CGeSi6 (P3m1, trigonal) was studied in PBE, where its unit-cell edge length a equals 3.689 Å and its c lattice constant equals 12.33 Å.

Within HSE06@PBE, P substituting for N (site 3 of 6) in AlB5N6 (Cm) (1 in 24) is found to have a calculated largest spacing between adjacent energy levels near the Fermi level of 5.353 eV and a calculated gap between the highest occupied and lowest unoccupied levels of 5.353 eV.

Within SevenNet-0+D3(BJ) (machine-learned potential), Ge incorporated on the Sb sublattice in ordered GaAs0.5Sb0.5 (P3m1, trigonal) (site fraction 1/9) is found to have a substitution energy of 0.2 eV.

CrAsSe4 (P2/m, monoclinic) was studied in LDA, where its magnetization M equals 0.3 μB/atom.

Within r2SCAN, a (0001)-oriented β-trisilicon tetranitride surface (slab thickness = 5.9 Å) is found to have an average nearest-neighbor distance ⟨dNN⟩ of 1.655 Å, a film thickness measured between the outermost atomic centers of 4.801 Å and a minimum distance between any two atoms of 1.602 Å.

A sheet of AlGa3Te2Se2 was studied in r2SCAN (remark: doubtful: it includes the strain energy of another functional's geometry), where its mixing energy relative to isostructural Al2TeSe and Ga2TeSe sheets equals 12.59 meV atom⁻¹.

Within PBEsol, Al4As3P (P-43m) is found to have an average volume per atom of 22 A^3/atom.

A (100) slab of platinum digermanide (PtGe2) (Pnnm, orthorhombic) (slab thickness = 8.6 Å) was studied in PBE, where its electronic density of states near the Fermi level (within about 0.2 eV) equals 0.630 states/eV per atom.

A slab cut parallel to the (110) plane of mercury(II) selenide (HgSe) (around 9 angstroms thick, outermost selenium swapped out for sulfur) was studied in PBEsol, where its electron affinity (EA) equals 5.0 eV.

Within PBEsol, Ni incorporated on the Li sublattice (site 3 of 3) in Li4H8O4Br3Cl (Pm, monoclinic) (Ni doping level: 12.5%) is found to have a total magnetic moment per cell of 1 μB and a highest spin moment of any atom of 0.873 μB.

A neutral missing Sb atom (site 2 of 7) in Zr4GeSb7 (Pm, monoclinic) (24-site supercell, all Δμ = 0 relative to the elemental phases) was studied in PBEsol, where its formation enthalpy equals 2.7 eV.

Within PBEsol, a (100)-oriented BiAu3 surface (Pmmn, orthorhombic) (slab thickness = 4.6 Å) is found to have an average nearest-neighbor distance ⟨dNN⟩ of 2.784 Å, a film thickness measured between the outermost atomic centers of 2.534 Å and a minimum distance between any two atoms of 2.749 Å.

Within r2SCAN, a (010)-oriented HgCd5S6 surface (Cm, monoclinic) (slab thickness = 18.9 Å) is found to have a calculated band gap of 1.5 eV.

Within PBE, SnTiPb2O6 (Fm-3m, cubic) is found to have an average volume per atom of 13 A^3/atom.

Within PBE+D3, ordered Cd0.75Hg0.25Te (P-43m, cubic) is found to have an average volume per atom of 35 A^3/atom.

PdCo3 (Imm2, orthorhombic) was studied in SevenNet-0 (machine-learned potential), where its lowest zone-center optical phonon frequency (negative if imaginary) equals 89.21 1/cm.

ordered InSe0.5S0.5 (P3m1, trigonal) was studied in PBE+D3(BJ), where its unit-cell edge length a equals 3.958 Å, its c lattice constant equals 16.36 Å, its theoretical density equals 5.100 g/cm3, its average nearest-neighbor distance ⟨dNN⟩ equals 2.598 Å and its mean interlayer spacing ⟨d⟩ equals 8.178 Å.

Within vdW-DF-C09, a neutral missing C atom (next to 4 W) in WSiC2 (P3m1, trigonal) (32-atom supercell) is found to have an electronic density of states near the Fermi level (within about 0.4 eV) of 0.300 states/eV per atom.

Within r2SCAN, a 2D sheet of Sn2TiSe6 (C2/m, monoclinic) (2-layer-thick film) is found to have an electronic density of states near the Fermi level (within about 0.2 eV) of 0.141 states/eV per atom.

Au5CuSn6 (P-3m1) was studied in SevenNet-l3i5 (machine-learned potential) (remark: without LO-TO splitting), where its highest optical phonon frequency at Γ equals 166 1/cm.

A sheet of Sn2SSe3 (Pm) (2 layers) was studied in PBE0@PBE, where its calculated lowest direct band-gap energy E_dir equals 2.159 eV.

SnSi3 (P21/m) was studied in LDA, where its average volume per atom equals 22 A^3/atom.

The (111) surface of AuIn2 (Fm-3m) (15.1 Å film) was studied in r2SCAN (remark: doubtful: it includes the strain energy of another functional's geometry), where its surface energy equals 0.6 J/m^2.

a (11-20)-oriented ordered Ga0.5Al0.5N surface (P3m1, trigonal) (slab thickness = 9.5 Å) was studied in LDA, where its calculated band gap equals 2.2 eV.